Calculations on the reaction O-H* + WF6 → O-WF5* + HF (first ligand exchange) on a-SiO$_2$ at a surface coverage of 4.1 OH/nm² (periodic cell with a 1.45 nm² cross section) with HSE06-D3(BJ)//r2SCAN+rVV10 with a ωB97M-V cluster correction (remark: r2SCAN+rVV10 missed its lab check on barriers; one patch of a glass that a learned potential made) yield an energy barrier relative to the adsorbed reactants of 0.67 eV, a relative energy of the TS (separated reactants = 0) of 0.04 eV, a reverse barrier height measured from the adsorbed product state of 0.44 eV and an overall energy barrier including desorption (largest rise from any state to a subsequent one) of 0.71 eV.
Calculations on the etch step (*Si)3SiH + HF(g) → (*Si)2SiHF + *SiH (HF breaking the Si-Si back bond) on H-terminated Si(111) with one H per top-layer Si atom (lateral cell area of 1.15 nm²) with RPBE//r2SCAN+rVV10 (remark: r2SCAN+rVV10 missed its lab check on barriers) yield an activation barrier relative to the adsorbed state of 1.95 eV, a transition-state energy vs. reactants at infinite separation of 1.98 eV and an E$_a$,rev of 1.81 eV.